Computed values

crystal  space group  system  method  remark  result
non-crystalline Si3N4 with 4.3 surface NH2 and 4.3 surface NH per square nanometer  -  reaction N-H* + SiMe2(nBu)(NMe2) → N-SiMe2(nBu)* + HNMe2 (SiMe2(nBu)(NMe2) = butyl(dimethylamino)dimethylsilane), simulation cell cross-section 2.33 nm²  r2SCAN+rVV10  one patch of a glass that a learned potential made; the slab has a lower form  dTS(H–N) of the bond formed in the reaction 1.05 angstrom; dTS(Si–N) of the bond formed in the reaction 2.42 angstrom; dTS(N–H) of the bond cleaved in the reaction 1.76 angstrom; dTS(Si–N) of the bond cleaved in the reaction 1.90 angstrom; TS imaginary frequency (lower bound) 121 1/cm; ΔE_ZPE of the transition state with respect to the isolated reactants 0.10 eV
reaction SiClI* → SiCl* + I* on Si-terminated ZrSi2(021) (axes c < a < b)  -  -  rev-vdW-DF2  not checked against measurements  ΔrE for separately adsorbed species -1.04 eV
W (110), bare  -  tetrakis(dimethylamido)hafnium adsorbed on a full inhibitor layer of butanal (bound by butanal → C4H7O* + ½ H2; 4.0 per nm²), less one molecule per cell,, lateral cell area 1.48 nm², under 10 Pa of gas  transition-state theory on rev-vdW-DF2//r2SCAN+rVV10  not checked against measurements; with estimated vibrations  log10 of the equilibrium fractional coverage by the intact molecule at 250 °C, ignoring reactions -7.1
gas-phase dissociation BHEt2 → BHEt + C2H5  -  -  r2SCAN-D4//ωB97X-D3(BJ)  not checked against measurements  bond dissociation energy (BDE) at 0 K 3.94 eV
elementary step HCO* → CO* + H* at the Co/Si-terminated (110) surface of CoSi2  -  -  rev-vdW-DF2  not checked against measurements  ΔrE for separately adsorbed species -0.49 eV
monoclinic IGZO (InGaZnO4)  P2/m, #10  antisite indium on the zinc sublattice, chemically ordered cations, lowest-energy relaxed structure in each charge state  DD-r2SCAN  not checked against measurements  V_rel (q = +1, EF = VBM) 8.5 Å³; relaxation volume in charge state +1 with the Fermi level at the conduction band minimum 12.2 Å³; strain derivative of the defect formation energy, dE_f/dε, for biaxial tension in the (001) plane, q = +1, EF at the VBM 12 meV/%; first derivative of the defect formation energy with respect to tensile strain, [100] uniaxial stress, q = +1, Fermi level pinned at the top of the valence band -12 meV/%
gaseous AlMe2(NMe3)  -  name: dimethyl(trimethylamine)aluminium  ωB97M-V//ωB97X-D3(BJ)  -  Al(3p) character of the hole left by vertical ionisation 51 %; Al(3s) character of the hole left by vertical ionisation 22 %; C(2p) character of the hole left by vertical ionisation 9 %; H(1s) character of the hole left by vertical ionisation 6 %; share of the vertical-ionization hole orbital not accounted for by the isolated atoms' occupied shells 8 %; root-mean-square (RMS) radius of the orbital from which the electron is removed in vertical ionization 1.9 angstrom
atomic Mo adsorbed on Si-terminated tetragonal MoSi2(112) precovered with 7.3 Si per nm²  -  1.24 nm² cell  rev-vdW-DF2  the search may have missed a lower arrangement of the layer  q_Bader(ads) 0.13 e; adsorption-induced work function change 0.05 eV; top harmonic vibrational frequency of the adsorbed species 219 1/cm